According to r2SCAN+rVV10 with HSE06 band edges, Pna21 CdP2(100) on I-4 Cu2ZnSnS4(100) has a VBO (CdP2 − Cu2ZnSnS4) of -0.08 eV and a CBO (CdP2 − Cu2ZnSnS4) of 0.71 eV. According to r2SCAN+rVV10 with HSE06 band edges, an orthorhombic PtO2(110)/orthorhombic RuAs2(101) heterostructure has a VBO (PtO2 − RuAs2) of -0.77 eV and a CBO (PtO2 − RuAs2) of 0.34 eV. According to r2SCAN+rVV10 with HSE06 band edges, a cubic Li2S(110)/rhombohedral CaSnF6(01-12) heterostructure has a VBO (Li2S − CaSnF6) of 5.26 eV and a CBO (Li2S − CaSnF6) of 1.61 eV. At the r2SCAN+rVV10 with HSE06 band edges level, a tetragonal CuBSe2(110)/rhombohedral RbLuS2(10-14) heterostructure shows a VBO (CuBSe2 − RbLuS2) of 0.29 eV and a CBO (CuBSe2 − RbLuS2) of -0.60 eV. At the r2SCAN+rVV10 with HSE06 band edges level, Pbam Ca2SnO4(111) on I-42d CuInS2(101) shows a VBO (Ca2SnO4 − CuInS2) of -2.47 eV and a CBO (Ca2SnO4 − CuInS2) of 0.81 eV. According to r2SCAN+rVV10 with HSE06 band edges, an orthorhombic CaNb2O4(010)/tetragonal MnF2(101) heterostructure has a VBO (CaNb2O4 − MnF2) of 4.52 eV and a CBO (CaNb2O4 − MnF2) of 1.80 eV. At the r2SCAN+rVV10 with HSE06 band edges level, I4/mmm Ca2ZnN2(110) on Pnna BiTaO4(110) shows a VBO (Ca2ZnN2 − BiTaO4) of 2.02 eV and a CBO (Ca2ZnN2 − BiTaO4) of -0.59 eV. According to r2SCAN+rVV10, F-43m GaSb(110) on P-4m2 AlInAs2(100) [zincblende (110)], fit 3 (remark: this method missed its lab check) has a VBO (GaSb − AlInAs2) of 0.82 eV and a CBO (GaSb − AlInAs2) of -0.02 eV. At the r2SCAN+rVV10 with HSE06 band edges level, Fm-3m Rb2Se(110) on I4/mcm BaTe2(112) shows a VBO (Rb2Se − BaTe2) of -1.42 eV and a CBO (Rb2Se − BaTe2) of 0.13 eV. At the r2SCAN+rVV10 with HSE06 band edges level, P-3m1 CaCd2As2(0001) on P-3m1 HfS2(0001) shows a VBO (CaCd2As2 − HfS2) of 1.51 eV and a CBO (CaCd2As2 − HfS2) of 0.57 eV. At the r2SCAN+rVV10 with HSE06 band edges level, an orthorhombic SrBi2Ta2O9(100)/tetragonal BaSrTi2O6(110) [perovskite (100)] heterostructure shows a VBO (SrBi2Ta2O9 − BaSrTi2O6) of -0.07 eV and a CBO (SrBi2Ta2O9 − BaSrTi2O6) of 0.36 eV. At the r2SCAN+rVV10 with HSE06 band edges level, a tetragonal Ba2TiSi2O8(100)/ε-GaSe(0001) heterostructure shows a VBO (Ba2TiSi2O8 − GaSe) of -2.50 eV and a CBO (Ba2TiSi2O8 − GaSe) of 1.58 eV. According to r2SCAN+rVV10 with HSE06 band edges, P63/mmc GaS(0001) on Fm-3m K2S(111) has a VBO (GaS − K2S) of -1.43 eV and a CBO (GaS − K2S) of -2.51 eV. According to r2SCAN+rVV10 with HSE06 band edges, a kesterite Cu2ZnGeTe4(001)/tetragonal Sr3Ti2O7(001) heterostructure has a VBO (Cu2ZnGeTe4 − Sr3Ti2O7) of 1.83 eV and a CBO (Cu2ZnGeTe4 − Sr3Ti2O7) of -1.24 eV. At the r2SCAN+rVV10 with HSE06 band edges level, a tetragonal SnO2(100)/perovskite CaSnO3(001) heterostructure shows a VBO (SnO2 − CaSnO3) of 0.44 eV and a CBO (SnO2 − CaSnO3) of -0.91 eV. At the r2SCAN+rVV10 level, a chalcopyrite CuAlTe2(110)/zinc-blende AlSb(110) heterostructure shows a VBO (CuAlTe2 − AlSb) of -0.02 eV. At the r2SCAN+rVV10 with HSE06 band edges level, a β-FeSi2(110)/cubic PbSe(111) heterostructure shows a VBO (FeSi2 − PbSe) of -0.24 eV. At the r2SCAN+rVV10 with HSE06 band edges level, a perovskite GdScO3(110)/tetragonal BaCu2O2(100) heterostructure (remark: 4f levels left out) shows a VBO (GdScO3 − BaCu2O2) of -1.83 eV and a CBO (GdScO3 − BaCu2O2) of 1.87 eV. According to r2SCAN+rVV10 with HSE06 band edges, a cubic GaSb(110)/chalcopyrite ZnSnSb2(110) heterostructure (remark: not checked against measurements) has a VBO (GaSb − ZnSnSb2) of -0.06 eV and a CBO (GaSb − ZnSnSb2) of 0.19 eV. At the r2SCAN+rVV10 with HSE06 band edges level, a trigonal Te(10-10)/cubic CdSe(110) heterostructure shows a VBO (Te − CdSe) of 0.83 eV and a CBO (Te − CdSe) of -0.15 eV. At the r2SCAN+rVV10 with HSE06 band edges level, F-43m ZnTe(110) on R-3m RbLuO2(10-14) shows a VBO (ZnTe − RbLuO2) of 1.10 eV and a CBO (ZnTe − RbLuO2) of -2.04 eV. At the r2SCAN+rVV10 with HSE06 band edges level, C2/c LaNbO4(110) on Pnnm RuSb2(010) shows a VBO (LaNbO4 − RuSb2) of -1.17 eV and a CBO (LaNbO4 − RuSb2) of 3.57 eV. At the r2SCAN+rVV10 with HSE06 band edges level, a tetragonal BaO2(110)/hexagonal BN(0001) heterostructure shows a VBO (BaO2 − BN) of 1.97 eV and a CBO (BaO2 − BN) of 0.31 eV. According to r2SCAN+rVV10 with HSE06 band edges, F-43m ZnS(110) on F-43m ZnTe(110) has a VBO (ZnS − ZnTe) of -1.38 eV and a CBO (ZnS − ZnTe) of -0.01 eV. At the r2SCAN+rVV10 with HSE06 band edges level, a TiO2(112) (I4_1/amd)/tetragonal SrMoO4(001) heterostructure shows a VBO (TiO2 − SrMoO4) of 0.85 eV and a CBO (TiO2 − SrMoO4) of -0.74 eV. According to r2SCAN+rVV10 with HSE06 band edges, P3121 GeO2(10-10) on Pca21 ZrO2(210) has a VBO (GeO2 − ZrO2) of -0.89 eV and a CBO (GeO2 − ZrO2) of -0.96 eV. At the r2SCAN+rVV10 with HSE06 band edges level, a rhombohedral YOF(0001)/c-BN(110) heterostructure shows a VBO (YOF − BN) of 0.19 eV and a CBO (YOF − BN) of 1.05 eV. According to r2SCAN+rVV10 with HSE06 band edges, a hexagonal Al5C3N(0001)/trigonal TiS2(0001) heterostructure has a VBO (Al5C3N − TiS2) of -0.19 eV and a CBO (Al5C3N − TiS2) of 1.50 eV. According to r2SCAN+rVV10 with HSE06 band edges, a cubic GaAs(110)/cubic InP(110) heterostructure has a VBO (GaAs − InP) of 0.41 eV. According to r2SCAN+rVV10 with HSE06 band edges, a X1-La2SiO5(100)/cubic HfO2(110) heterostructure has a VBO (La2SiO5 − HfO2) of -0.15 eV and a CBO (La2SiO5 − HfO2) of 0.66 eV. At the HSE06 hybrid DFT level, I-42d CuAlSe2(103) on I-42d CuInS2(103), fit 4 (remark: not checked against measurements) shows a VBO (CuAlSe2 − CuInS2) of 0.06 eV and a CBO (CuAlSe2 − CuInS2) of 1.18 eV. According to r2SCAN+rVV10 with HSE06 band edges, R3m MoS2(0001) on Pnma SrIn2O4(100) has a VBO (MoS2 − SrIn2O4) of 0.87 eV and a CBO (MoS2 − SrIn2O4) of -1.21 eV.